Within r2SCAN, Nb2Co2InSb (No. 122) is found to have a rms displacement along one axis at 298 K (Nb) of 0.061 Å, a rms displacement along one axis at 298 K (Co) of 0.062 Å, a rms displacement along one axis at 298 K (In) of 0.065 Å and a rms displacement along one axis at 298 K (Sb) of 0.061 Å.
Electrons in SrYAgSe2S (Cmcm) was studied in HSE06 + spin-orbit coupling, where its Seebeck coefficient at 900 K (doping 1e+18 per cm³) equals -594 μV/K, its Seebeck coefficient at 900 K (doping 1e+19 per cm³) equals -396 μV/K, its Seebeck coefficient at 900 K (doping 1e+20 per cm³) equals -210 μV/K and its Seebeck coefficient at 900 K (doping 1e+21 per cm³) equals -74 μV/K.
Holes in Th2N2Te (I4/mmm) was studied in HSE06 + spin-orbit coupling, where its Seebeck coefficient at 900 K (doping 1e+18 per cm³) equals 586 μV/K, its Seebeck coefficient at 900 K (doping 1e+19 per cm³) equals 392 μV/K, its Seebeck coefficient at 900 K (doping 1e+20 per cm³) equals 222 μV/K and its Seebeck coefficient at 900 K (doping 1e+21 per cm³) equals 105 μV/K.
Within r2SCAN, aluminum sulfide (No. 167) is found to have a rms displacement at 298 K (Al, c) of 0.083 Å, a rms displacement at 298 K (Al, perpendicular to c) of 0.079 Å, a rms displacement at 298 K (S, c) of 0.076 Å and a rms displacement at 298 K (S, perpendicular to c) of 0.072 Å.
Within r2SCAN, YCoB2 (No. 62) (remark: without LO-TO splitting) is found to have a highest zone-center phonon frequency of 925 cm⁻¹.
Within HSE06 + spin-orbit coupling, positive charge carriers (holes) in Ge7Si25 (No. 1) is found to have a Seebeck coefficient at 300 K (doping 1e+18 per cm³) of 475 μV/K, a Seebeck coefficient at 300 K (doping 1e+19 per cm³) of 284 μV/K, a Seebeck coefficient at 300 K (doping 1e+20 per cm³) of 127 μV/K and a Seebeck coefficient at 300 K (doping 1e+21 per cm³) of 32 μV/K.
Within r2SCAN+rVV10, InSbSe (No. 8) (evaluated at temperature T = 300 K) is found to have a lattice thermal conductivity of 3.2 W/(m K), an isotopically pure lattice thermal conductivity of 3.2 W/(m K), a lattice thermal conductivity in 100 nm grains of 2.0 W/(m K), a lattice thermal diffusivity of 2.7 mm²/s, an isochoric heat capacity of 1.19 MJ/(m³ K) and a heat capacity weighted anharmonic linewidth percent of frequency of 0.97.
lithium hexafluorosilicate (No. 150) was studied in r2SCAN, where its formation energy equals -3.38 eV per atom. In experiments on it, the formation enthalpy is -704.4 kcal/mol (298 K).